{"compound": "LaIrSn₃", "system": "(100)-oriented film, film thickness ~10 Å, plane indexed on the ordered lattice, Ge replacing the outermost Sn atoms", "method": "DFT-PBEsol", "mean distance to the nearest neighbour [Å]": 2.661, "height between the outermost atoms [Å]": 7.265, "distance from a replaced site to the nearest atom of the rest of the film [Å]": 2.366}
{"compound": "YNi2Zn3", "space_group": "P6/mmm", "system": "Sr substituting for Y, 1 in 6", "method": "SevenNet-l3i5 (machine-learned potential)", "substitution energy [eV]": 1.00}
{"compound": "tetragonal YZn₂Ga₂", "space_group": "I4/mmm, no. 139", "system": "(100) surface, t_film = 12.1 Å", "method": "hybrid DFT (HSE06)", "remark": "doubtful: it includes the strain energy of another functional's geometry", "surface energy [J/m2]": 1.02}
{"compound": "wollastonite-type CaGeO₃", "system": "Mn_Ge (site 2 of 3), 1 of 6 replaced", "method": "hybrid DFT (HSE06)", "substitution energy [eV]": 1.53}
{"compound": "AgPd5Al9", "space_group": "R3", "method": "hybrid DFT (HSE06)", "density of states within about 0.4 eV of the Fermi level [states/eV per atom]": 0.183, "energy of mixing from Ag2Al3 and Pd2Al3 in the P-3m1 structure [meV/atom]": -21.16}
{"compound": "orthorhombic CaZnO₂", "space_group": "Pnma, no. 62", "system": "V_O× (5-fold site), supercell of 32 atoms", "method": "hybrid DFT (HSE06)", "theoretical widest gap near the Fermi level [eV]": 2.752, "theoretical gap between filled and empty levels [eV]": 2.752}
{"compound": "Gd2AgZn", "space_group": "P4/mmm", "system": "(110) surface, 5.1 Å film", "method": "DFT (r2SCAN)", "work function [eV]": 3.32}
{"compound": "tetragonal MgHfPt₂Sb₂", "space_group": "I4̄2d, no. 122", "system": "(110) surface, t_film = 8.9 Å", "method": "HISS", "remark": "doubtful: it includes the strain energy of another functional's geometry", "surface energy [J/m2]": 1.41}
{"compound": "orthorhombic Sr₃Al₂Ge₂", "space_group": "Immm, no. 71", "system": "(010) surface, t_film = 9.6 Å", "method": "DFT (r2SCAN)", "work function [eV]": 3.28}
{"compound": "tetragonal NbSiSb", "space_group": "P4/nmm, no. 129", "system": "(101) surface, t_film = 9.9 Å", "method": "HISS", "theoretical band gap [eV]": 0.00}
{"compound": "orthorhombic Sc₂Ir₃RuAs₄", "space_group": "C222, no. 21", "method": "DFT-PBEsol", "remark": "doubtful: the cell and its end members may not have kept one structure", "energy of mixing from ScRu2As2 and ScIr2As2 in the I4/mmm structure [meV/atom]": -8.730}
{"compound": "monoclinic Ca₃MgC₆", "space_group": "Pm, no. 6", "method": "DFT-PBEsol", "hole mass (harmonic mean over directions) [m_e]": 1.195, "shear modulus (Hill average) [GPa]": 18.81, "Young's modulus (Hill average) [GPa]": 51.80, "highest zone-centre vibration of the computed cell [cm⁻¹]": 1733, "Poisson's ratio (Hill average)": 0.377, "longitudinal speed of sound in a polycrystal [km/s]": 6.399}
{"compound": "trigonal Mg₂Pd₄In₃", "space_group": "P3̄m1, no. 164", "system": "Au_Pd (14-fold site), 1 of 16 replaced", "method": "HSE03", "density of states within about 0.4 eV of the Fermi level [states/eV per atom]": 0.293}
{"compound": "hexagonal CoS", "system": "(101̄0) surface, t_film = 8.6 Å", "method": "r²SCAN+rVV10", "work function [eV]": 5.34, "lab value": "CoS (P63/mmc): work function = 4.21 eV (powder, UPS)"}
{"compound": "1T-SiTe₂", "system": "Pb_Si, 1 of 9 replaced", "method": "vdW-DF-C09", "remark": "doubtful: it includes the strain energy of another functional's geometry", "substitution energy [eV]": 0.48}
{"compound": "rhombohedral Mn₂ZnC", "space_group": "R3̄m, no. 166", "system": "Ge_C, 1 of 7 replaced", "method": "DFT-PBEsol", "substitution energy [eV]": 2.93}
{"compound": "NP-LaPdSn", "system": "(001) surface, t_film = 11.9 Å", "method": "hybrid DFT (HSE06)", "theoretical band gap [eV]": 0.00}
{"compound": "tetragonal Rb₂NiBr₄Cl₂", "space_group": "I4/mmm, no. 139", "system": "V_Rb×, 36-atom supercell, referenced to the pure elements", "method": "DFT (r2SCAN)", "remark": "doubtful: a missing or small moment may come from starting with too little spin, or none", "defect formation energy [eV]": 5.21}
{"compound": "BaCaCu2Si2", "space_group": "P-3m1", "method": "SevenNet-l3i5 (machine-learned potential)", "elastic constant C44 [GPa]": 26.93, "Poisson's ratio (Hill average)": 0.323, "longitudinal speed of sound in a polycrystal [km/s]": 4.654, "transverse speed of sound in a polycrystal [km/s]": 2.380, "elastic Debye temperature [K]": 280.9}
{"compound": "rhombohedral Cr₂TaNbC₄", "space_group": "R3̄m, no. 166", "system": "Zr_Nb, 1 of 4 replaced", "method": "DFT-PBEsol", "remark": "doubtful: the cells may differ in a second way, such as a distortion that only some of them made, so their differences needn't come from the stated change", "net spin moment of the cell [μB]": 12.17}
{"compound": "tetragonal Hf₂NbC₃", "space_group": "I4/mmm, no. 139", "system": "(001) surface, t_film = 6.8 Å", "method": "MVS", "remark": "doubtful", "work function [eV]": 3.43}
{"compound": "MnPt₃O₈", "system": "Sb_Pt in a sheet, 1 of 9 replaced", "method": "r²SCAN+rVV10", "ionization energy [eV]": 6.16}
{"compound": "tetragonal Ru₄PdSi₅", "space_group": "P4/mmm, no. 123", "system": "(110) surface, t_film = 6.2 Å", "method": "r²SCAN+SOC", "work function [eV]": 4.92}
{"compound": "tetragonal Co₂NiAg", "space_group": "P4mm, no. 99", "system": "(110) surface, t_film = 5.5 Å", "method": "DFT-PBEsol", "surface energy [J/m2]": 1.99}
{"compound": "orthorhombic Ta₂WGe₆", "space_group": "C222, no. 21", "system": "(001) surface, t_film = 6.7 Å", "method": "hybrid DFT (HSE06)", "density of states within about 0.2 eV of the Fermi level [states/eV per atom]": 0.515}
{"compound": "NiAgSe3", "system": "(010) film, about 12 Å thick (on the ordered crystal's own axes)", "method": "DFT (r2SCAN)", "work function [eV]": 5.26}
{"compound": "triclinic Cd₂P₂O₇", "space_group": "P1̄, no. 2", "system": "V_P× (site 2 of 2), supercell of 44 atoms", "method": "DFT-PBEsol", "remark": "doubtful: the cell isn't fully relaxed", "theoretical widest gap near the Fermi level [eV]": 0.815, "theoretical gap between filled and empty levels [eV]": 0.815}
{"compound": "L12 CrPt3", "space_group": "Pm-3m", "method": "DFT-PBEsol", "net moment [μB/atom]": 0.66, "lab value": "saturation moment per atom = 0.545 μB (Cu3Au type, 0 K, ordered state)"}
{"compound": "orthorhombic Sr₂Ag₃Zn", "space_group": "Fmmm, no. 69", "system": "Mg_Zn, 1 of 6 replaced", "method": "hybrid DFT (HSE06)", "substitution energy [eV]": 0.26}
{"compound": "Li2TeCl6", "space_group": "P-31m", "system": "neutral Cl vacancy, 27-atom cell", "method": "rVV10", "net spin moment of the cell [μB]": 1, "largest spin moment on one atom [μB]": 0.348}
{"compound": "Bi₂SSe₂", "system": "freestanding sheet", "method": "HISS", "theoretical widest gap near the Fermi level [eV]": 1.773, "theoretical gap between filled and empty levels [eV]": 1.773}
{"compound": "Co3Ni2Ag", "space_group": "P-6m2", "system": "(11-20) surface, 5.1 Å film", "method": "HISS", "theoretical band gap [eV]": 0.00}